First-principles data

Q: What does transition-state theory on rev-vdW-DF2//r2SCAN+rVV10 give for the reaction O-H* + Ru(tmm)(CO)3 → O-Ru(CO)3(tmm·H)* (Ru(tmm)(CO)3 = tricarbonyl(trimethylenemethane)ruthenium) at a full inhibitor layer of 1,3-dimethylimidazol-2-ylidene (bound by IMe + H* → C5H9N2*; 0.7 per nm²) on methylated a-SiO2 slab modeling SiOCH, bearing 2.8 Si-CH3 groups and 1.4 OH groups per nm² (at a gas pressure of 10 Pa, in a 1.45 nm² simulation cell) (remark: not checked against measurements; from a constrained structure, not a true saddle; one patch of a glass that a learned potential made; the slab may have a lower form; the true top may be higher; with estimated vibrations)?
A: The Arrhenius activation energy of the reaction from the adsorbed state (250 °C) is 0.97 eV, the log10 of the rate constant of the reaction from the adsorbed state in s⁻¹ (250 °C) is 3.7, the log10 of the reverse rate constant in s⁻¹ (250 °C) is 5.7 and the log10 of the forward rate per site in s⁻¹, ignoring the reverse reaction (250 °C) is -6.2.

Q: What does r2SCAN ΔSCF on r2SCAN+rVV10 geometries give for a C atom (bonded to O and 2 C, and to Co of the surface) of intact adsorbed acetylacetone (enol) on clean CoSi2(111) with the surface stacking sequence Si/Co/Si (0.91 nm⁻² coverage) (remark: not checked against measurements)?
A: The core-level C 1s binding-energy shift (relative to C bonded to O and 2 C in gaseous Hacac, 1.25, 1.43 and 1.50 Å from its heavy neighbours, after adding the adsorbate-free surface's work function) is -2.27 eV, the initial-state part of the C 1s shift (relative to C bonded to O and 2 C in gaseous Hacac, 1.25, 1.43 and 1.50 Å from its heavy neighbours, after adding the adsorbate-free surface's work function) is 0.95 eV and the final-state (screening) part of the C 1s shift (relative to C bonded to O and 2 C in gaseous Hacac, 1.25, 1.43 and 1.50 Å from its heavy neighbours, after adding the adsorbate-free surface's work function) is -3.22 eV.

Task: estimate the LAK on r2SCAN geometries result for an O atom (bonded to 3 In and 1 Zn; 2.97 Å from the defect) at an O vacancy holding one H (charge +1; as H on metal; the missing O was bonded to 3 In and 1 Zn; nearest metals Zn at 1.8 Å, In at 2.1 Å, In at 2.5 Å, In at 2.6 Å and Zn at 3.6 Å) in amorphous In-Ga-Zn oxide (In:Ga:Zn = 3:1:2) (remark: such values missed their lab check; a learned potential made the glass).
Answer: quadrupole coupling C_Q of ¹⁷O 1.62 MHz

Q: What does r2SCAN meta-GGA give for the N–vacancy complex (N_Se–V_Se) in 2H-WSe2 (2H polytype, at the measured lattice, charge +1, atom: N with 3 W at 1.95 Å, part of the defect)?
A: The Bader charge of N (ground state) is -1.39 e.

Task: estimate the B2GP-PLYP-D3(BJ)//ωB97X-D3(BJ) result for the reaction ScOBr(g) + e⁻ → ScO(g) + Br⁻(g) (remark: not checked against measurements).
Answer: thermochemical threshold energy at 0 K 0.90 eV

Task: estimate the r2SCAN+rVV10 result for Ir_5/β-Si3N4(10-10), NH2 density 4.5 nm⁻², NH density 4.5 nm⁻² (without surface reaction) (remark: this method missed its lab check; may include a change of the surface itself; rests on an intact structure that is metastable against reacting with the surface; the flat form isn't level).
Answer: energy of the heaped or upright form less the flat-lying form -0.53 eV

Task: estimate the r2SCAN+rVV10 result for a full inhibitor layer of benzaldehyde (bound by benzaldehyde → C7H5O* + ½ H2) on Mo (110), bare (2.0 molecules per nm² in a 1.54 nm² surface cell).
Answer: diameter of the widest opening once the most weakly held molecule is removed 6.7 Å, fraction of the surface covered by the molecules' van der Waals spheres 0.80, diameter of the widest opening 2.3 Å and mean height of the molecules' top atoms above the surface 2.9 Å

Q: What does r2SCAN meta-GGA give for an O atom (bonded to 1 Ga and 3 Zn; 3.69 Å from the defect) at an O vacancy holding one H (charge +1; as H on metal; the missing O was bonded to 1 Ga and 2 Zn; nearest metals Ga at 1.8 Å, Zn at 1.9 Å, Zn at 2.3 Å, Zn at 2.6 Å and Ga at 3.3 Å) in non-crystalline In–Ga–Zn oxide with [In]:[Ga]:[Zn] = 1:3:6 (remark: such values missed their lab check; a learned potential made the glass; the sign means little, as η is near 1)?
A: The quadrupole coupling C_Q of ¹⁷O is 1.94 MHz and the field-gradient asymmetry η is 0.93.

Q: What does r2SCAN meta-GGA give for an O atom (of a hydroxyl; neighbours In at 2.13 Å (which has 5 O), Zn at 2.16 Å (4 O), In at 2.22 Å (5 O); H at 0.976 Å; 0.98 Å from the defect) at interstitial H (charge +1; as a hydroxyl; nearest metals In at 2.6 Å, In at 2.7 Å, Zn at 2.9 Å, In at 3.2 Å and In at 3.3 Å) in non-crystalline In–Ga–Zn oxide with [In]:[Ga]:[Zn] = 4:2:3 (remark: not checked against measurements; a learned potential made the glass; without the cell's charged background, about 0.2 eV higher per unit of positive charge; with the core hole its sign may differ)?
A: The initial-state O 1s binding-energy shift (relative to its element's mean in the defect-free film) is 1.21 eV and the initial-state O 1s binding-energy shift (relative to the same atom without the defect) is 1.87 eV.

Q: What does B2GP-PLYP-D3(BJ)//ωB97X-D3(BJ) give for the gas-phase dissociative electron attachment e⁻ + Si(OMe)3(OiPr) → Si(OMe)3⁻ + OiPr (remark: not checked against measurements)?
A: The thermochemical threshold energy at 0 K is 4.12 eV.

Task: estimate the B2GP-PLYP-D3(BJ)//ωB97X-D3(BJ) result for the gas-phase dissociative electron attachment e⁻ + InMe2(PH3) → InMe2⁻ + PH3 (remark: not checked against measurements).
Answer: thermochemical threshold energy at 0 K -0.97 eV

Q: What does r2SCAN meta-GGA give for an In atom (bonded to 6 O; 3.46 Å from the defect) at an O vacancy holding one H (charge +1; as H on metal; the missing O was bonded to 3 In; nearest metals In at 1.8 Å, In at 2.1 Å, In at 3.5 Å, In at 3.6 Å and In at 3.6 Å) in amorphous In-Zn oxide (In:Zn = 2:1) (remark: such values missed their lab check, which had only other elements; a learned potential made the glass; includes a lasting rearrangement of the glass)?
A: The quadrupole coupling C_Q of ¹¹⁵In is -252 MHz and the field-gradient asymmetry η is 0.20.

Task: estimate the HSE06 hybrid DFT result for an interstitial B atom (B_i) in As2Se3 (C2/m) (remark: a charge may not be stable; a lower state may be missing; this method missed its lab check).
Answer: highest stable charge 3 e and lowest stable charge -3 e

Q: What does HSE06 hybrid DFT give for Si interstitial inside the layer of free-standing monolayer 2H-MoSe2 (remark: the same atoms are lower as another defect; not checked against measurements)?
A: The formation energy when neutral (from diamond-structure Si) is 3.02 eV.

Q: What does ωB97X-V give for the pre-reactive complex for gas-phase ligand exchange between MoOF4 and AlH(CH3)2 to form MoH(O)F3 and Al(CH3)2F (in the singlet electronic state)?
A: The Al-F distance (bond that the reaction forms) is 1.88 Å and the Al-F Mayer bond order (bond that the reaction forms) is 0.45.

Task: estimate the r2SCAN + transition-state theory result for H interstitial in low-density amorphous InGaZnO4 (4.75 g/cm³) (simulation cell of 168 atoms, sample ID 1) (remark: a learned potential made the glass; not checked against measurements).
Answer: ratio of the proton's diffusivity to the deuteron's (at 100 °C) 2.9, ratio of the proton's diffusivity to the deuteron's (at 200 °C) 2.4, ratio of the proton's diffusivity to the deuteron's (at 300 °C) 2.1 and ratio of the proton's diffusivity to the deuteron's (at 400 °C) 2.0

Q: What does DFT (PBEsol) give for PdAsSe (P213) (r2SCAN-optimized geometry)?
A: The product ρλ of resistivity and mean free path (constant mean free path) is 16.8 ×10⁻¹⁶ Ω m².

Task: estimate the HSE06 band edges on the r2SCAN+rVV10 line-up result for a shorted capacitor of wurtzite GaN (0001) between Ir(111) electrodes (8 cation planes thick, fcc Ir strained to fit the film, abrupt single-domain model) (remark: this method missed its lab check; in GaN, electron barriers came out too high and hole barriers too low).
Answer: electron barrier (interface that the polarization points away from) 1.46 eV, electron barrier (interface that the polarization points toward) 2.02 eV, hole barrier (interface that the polarization points away from) 1.79 eV and hole barrier (interface that the polarization points toward) 1.23 eV

Q: What does HSE06 hybrid DFT give for wz-GaN with a cation-site Gd concentration of 50% (stress-free, Ga24Gd24N48 SQS supercell, one configuration) (remark: not checked against measurements)?
A: The static permittivity perpendicular to c (at fixed strain) is 12.46 and the static permittivity along c (at fixed strain) is 17.29.

Q: What does transition-state theory on rev-vdW-DF2//r2SCAN+rVV10 give for the reaction RuCp2 → Ru(C5H5)* + C5H5* (RuCp2 = bis(cyclopentadienyl)ruthenium) on hydroxylated m-ZrO2(-111) with 4.5 bridging OH/nm² (at a gas pressure of 10 Pa, in a 1.33 nm² simulation cell) (remark: this method missed its lab check on sticking probabilities; the saddle may be that of another motion; with estimated vibrations)?
A: The log10 of the rate constant of the reaction from the adsorbed state in s⁻¹ (250 °C) is -8.3.

Task: estimate the DD-PBE0 on HSE06 geometries result for Sn on Zn's site in wurtzite ZnO (P63mc) (charge +1, spin 1/2, about C3v symmetry, nucleus: O with 1 Sn at 2.02 Å and 3 Zn at 2.04 Å, 2.02 Å from the atom with the most spin, mean of 4 alike) (remark: probably depends on the cell's size).
Answer: isotropic ¹⁷O hyperfine coupling a -136 MHz, axial ¹⁷O hyperfine coupling b (A∥ = a + 2b) -9.28 MHz, quadrupole coupling eQVzz/h of ¹⁷O -2.74 MHz and net spin on the atom (in its Voronoi cell) 0.074 electrons

Q: What does HSE06 hybrid DFT give for a C vacancy near the interface of SiO2 on 4H-SiC(1-100) (distance to interface 1: 5.6 Å, within 4H-SiC, site coordination: 4 Si) (remark: one site in one model; this method missed its lab check)?
A: The isotropic Si-29 hyperfine coupling of the atom with the most spin (charge state -1) is -342.3 MHz.

Q: What does PBE0-D3(BJ)/SMD//B3LYP-D4 give for HF-mediated Si–N bond breaking with H3O⁺ participation in the Si(NH2)3-NH2 cluster model of SiN_x in aqueous media (reactants plus 3 explicit H2O, preformed etchant complex conc. 1 M, associative mechanism) (remark: this method missed its lab check)?
A: The Gibbs energy of the reactant complex relative to the separated reactants (25 °C) is -52.4 kJ/mol, the Gibbs energy of the first transition state relative to the separated reactants (Si-O forms, 25 °C) is -38.3 kJ/mol, the Gibbs energy of the first intermediate relative to the separated reactants (adduct, 25 °C) is -78.9 kJ/mol, the Gibbs energy of the second transition state relative to the separated reactants (H transfer, 25 °C) is -70.2 kJ/mol, the Gibbs energy of the second intermediate relative to the separated reactants (adduct, 25 °C) is -107.5 kJ/mol and the Gibbs energy of the third transition state relative to the separated reactants (2 H transfers, 25 °C) is -97.6 kJ/mol.

Task: estimate the RPBE on rescaled rev-vdW-DF2 geometries result for substitutional S on one Si site 1.5 Å below the Si-terminated IrSi(011) surface (S relaxes to an off-site position, axes chosen so that b < a < c) (remark: the same calculation in rev-vdW-DF2 missed its lab check on pure metals).
Answer: substitution energy (S taken from gaseous H2S minus H2, Si returned to solid Si) 1.66 eV

Q: What does transition-state theory on optB88-vdW//r2SCAN+rVV10 give for the reaction [C4H9S]* + HfCl4 → Cl* + [C4H9S]HfCl3 at a full inhibitor layer of butanethiol (bound by BuSH → C4H9S* + H*; 5.1 per nm²) on clean C54-TiSi2(001) surface (at a gas pressure of 10 Pa, in a 1.57 nm² simulation cell) (remark: not checked against measurements; a higher saddle may lie on the way; from a constrained structure, not a true saddle; other bonds change too; the slab has a lower form; with estimated vibrations)?
A: The Arrhenius activation energy of the reaction from the adsorbed state (250 °C) is 2.67 eV, the log10 of the rate constant of the reaction from the adsorbed state in s⁻¹ (250 °C) is -13.8, the log10 of the reverse rate constant in s⁻¹ (250 °C) is -3.7 and the log10 of the reaction probability per collision (250 °C) is -26.0.

Task: estimate the r2SCAN+rVV10//rev-vdW-DF2 result for RuH2(PF3)2(a) → RuH(PF3)2(a) + H(a) on the Ru(0001) facet (remark: the same calculation in rev-vdW-DF2 missed its lab check; a ligand is bound by another atom than usual).
Answer: activation barrier from the adsorbed reactant 0.16 eV

Task: estimate the r2SCAN ΔSCF on r2SCAN+rVV10 geometries result for a C atom (bonded to 2 H, C and Al, and to Al of the surface) of intact adsorbed AlEt3 on bare α-Al2O3(0001) (coverage 0.73 per nm²) (remark: not checked against measurements; at best metastable, as a reacted form is lower).
Answer: core-level C 1s binding-energy shift (relative to C bonded to 2 H, C and Al in gaseous AlEt3) -0.23 eV, initial-state part of the C 1s shift (relative to C bonded to 2 H, C and Al in gaseous AlEt3) 0.81 eV and final-state (screening) part of the C 1s shift (relative to C bonded to 2 H, C and Al in gaseous AlEt3) -1.04 eV

Task: estimate the scalar-relativistic Hartree-Fock result for the isolated neutral Pt–Pt diatomic system (energies in the center-of-mass system, classical scattering by the repulsive branch of the lowest state identified) (remark: not checked against measurements).
Answer: momentum-transfer cross section (at 100 eV) 5.64 Å², momentum-transfer cross section (at 300 eV) 3.77 Å², momentum-transfer cross section (at 1000 eV) 2.27 Å² and momentum-transfer cross section (at 3000 eV) 1.34 Å²

Q: What does DD-PBE0 on HSE06 geometries give for the Sb–C complex (Sb_Si–C_i) in diamond cubic Si (Fd-3m) (charge +2, spin 1/2, about Cs symmetry, nucleus: Sb with 4 Si at 2.57 to 2.68 Å, part of the defect, 3.86 Å from the atom with the most spin)?
A: The quadrupole coupling eQVzz/h of ¹²¹Sb is -46.3 MHz and the net spin on the atom (in its Voronoi cell) is 0.000 electrons.

Q: What does rev-vdW-DF2 give for the reaction Ir(CH2CHCHCH2)(Cp)* → Ir(CH2CHCHCH2)* + (Cp)* on Ir(211) (remark: this method missed its lab check; the saddle has no imaginary mode on a rigid slab; the barrier may be far too high, as the path may not begin at the reactant's lowest pose; DFT didn't follow the whole path)?
A: The activation barrier from the adsorbed reactant is 0.90 eV and the energy of the transition state relative to the gas-phase reactant is -3.57 eV.

Q: What does r2SCAN+rVV10//rev-vdW-DF2 give for an adlayer of AlF on Al-terminated γ-TiAl(110) (1.37 nm² cell) (remark: not checked against measurements; lies above a mixture of thinner and denser layers in rev-vdW-DF2; the slab's lower magnetic state isn't used)?
A: The mean adsorption energy per adsorbate (negative if bound) (6.6 per nm²) is -2.58 eV.

Q: What does harmonic transition-state theory on RPBE//rev-vdW-DF2 give for dissociation of adsorbed Al(CH3)2Cl into Al(CH3)2* and Cl* on Al-terminated RuAl(100)?
A: The log10 of the forward rate constant in s⁻¹ (200 °C) is 8.2, the log10 of the forward rate constant in s⁻¹ (300 °C) is 9.1, the log10 of the forward rate constant in s⁻¹ (400 °C) is 9.7, the log10 of the backward rate constant in s⁻¹ (300 °C, per site at unit coverages) is 11.1 and the log10 of the reaction probability per collision from the gas (300 °C) is -2.3.